Computed values

crystal	system	functional	remark	result
α-cristobalite SiO2(101) with 4.9 single silanols per nm²	O atom (in C9H17N2O3Zr; bonded to O and C; accepting an H bond from O) of the adsorbed product of the step O-Zr(C5H5)(NMe2)2* + O3 → O-Zr(C5H5)(NMe2)(NMeCH2-OOOH)* (earlier: ZrCp(NMe2)3 binds at O-H and loses NMe2 as HNMe2), coverage 0.61 per nm²	PBEsol ΔSCF on r2SCAN+rVV10 geometries	its lab check passed, but had no case like this; the product may have lower forms; less sure, as electrons probably drifted into a level that the hole pulls down	core-level O 1s binding energy (from the vacuum level of the adsorbate-free surface, calibrated to one measured line) 539.18 eV; core-level O 1s binding-energy shift (relative to the substrate's own line) 1.24 eV
bare monoclinic HfO2(-111)	O atom (bonded to Mo) of intact adsorbed MoOCl4, coverage 0.76 per nm²	r2SCAN ΔSCF on r2SCAN+rVV10 geometries	its lab check passed, but had no case like this; less sure, as electrons probably drifted into a level that the hole pulls down	core-level O 1s binding energy (from the vacuum level of the adsorbate-free surface, calibrated to one measured line) 536.79 eV; core-level O 1s binding-energy shift (relative to the substrate's own line) 1.30 eV; final-state (screening) part of the O 1s shift (relative to the substrate's own line) -0.53 eV
OH/H2O-terminated AlN(0001) (3:1, one adsorbate on each top Al atom)	surface O atom (bonded to H and Al, and to Al of the adsorbate; level with the adsorbate-free surface's top heavy atom; one of 3 alike) beside intact adsorbed AlCl3, coverage 1.00 per nm²	r2SCAN ΔSCF on r2SCAN+rVV10 geometries	its lab check passed, but had no case like this; the slab has an unscreened polarization field; the surface is metastable, as it has a lower form; the slab's own field lowers the top's lines by roughly 0.55 eV against the substrate's; a bond of the surface opens	core-level O 1s binding energy (from the vacuum level of the adsorbate-free surface, calibrated to one measured line) 536.94 eV
hydroxylated α-Al2O3(0001) termination with 15.3 μ-OH/nm²	surface O atom (bonded to 2 Al, and to Ti of the adsorbate; level with the adsorbate-free surface's top heavy atom; one of 2 alike) beside the adsorbed product of the step O-H* + O-TiCl3* → (O)2TiCl2* + HCl (earlier: TiCl4 binds at O-H and loses Cl as HCl), coverage 0.73 per nm²	r2SCAN ΔSCF on r2SCAN+rVV10 geometries	its lab check passed, but had no case like this; the product may have lower forms	core-level O 1s binding energy (from the vacuum level of the adsorbate-free surface, calibrated to one measured line) 534.32 eV; core-level O 1s binding-energy shift (relative to the substrate's own line) 0.08 eV; initial-state part of the O 1s shift (relative to the substrate's own line) 0.58 eV; final-state (screening) part of the O 1s shift (relative to the substrate's own line) -0.50 eV
ZnO(10-10) (wurtzite), fluorinated, 11.9 F per square nanometre	O atom (bonded to C, and to Zn of the surface; accepting an H bond from O) of intact adsorbed acetylacetone (enol), coverage 0.75 per nm²	HSE06 ΔSCF on r2SCAN+rVV10 geometries	its lab check passed, but had no case like this; the surface is metastable, as it has a lower form; at best metastable, as a reacted form is lower; a bond of the surface opens	core-level O 1s binding energy (from the vacuum level of the adsorbate-free surface, calibrated to one measured line) 538.92 eV; core-level O 1s binding-energy shift (relative to the substrate's own line) 1.67 eV
(010)-oriented monoclinic HfO2 between two (001)-oriented TiN electrodes	added O atom (bonded to 2 Hf at 1.93 to 1.97 Å with an angle of 111°; 4.1 Å into the monoclinic HfO2(010) from the electrode's outer plane) at interstitial O (4.1 Å into the monoclinic HfO2(010) from the electrode's outer plane) in a stack	PBEsol ΔSCF on r2SCAN geometries	atoms' shifts narrowly missed their lab check; one small model of the interface; the stack has a lower, rebuilt form; includes a wider rearrangement of the stack; atoms move off their sites; the oxide's binding energies are probably too high	core-level O 1s binding energy (from the Fermi level, calibrated to one measured line) 530.07 eV
pristine Ir(111)	O atom (in C2CoNO3; bonded to C; O-C 1.14 Å) of reacted Co(CO)3(NO) (split into C2CoNO3 (on Ir) and CO (on Ir)), coverage 0.98 per nm²	RPBE ΔSCF on r2SCAN+rVV10 geometries	its lab check passed, but had no case like this; other products may be lower; a charge-transfer final state, so the main line may lie higher	core-level O 1s binding energy (from the Fermi level, calibrated to one measured line) 532.11 eV
hydroxylated bixbyite Y2O3(111), with 3.1 bridging OH per nm²	O atom (in C2F3O2; bonded to C, and to 2 Y of the surface) of the adsorbed product of the step OH* + CF3COOH → O2CCF3* + H2O, coverage 0.52 per nm²	HSE06 ΔSCF on r2SCAN+rVV10 geometries	its lab check passed, but had no case like this; the product may have lower forms	core-level O 1s binding energy (from the vacuum level of the adsorbate-free surface, calibrated to one measured line) 536.64 eV; core-level O 1s binding-energy shift (relative to the substrate's own line) 3.83 eV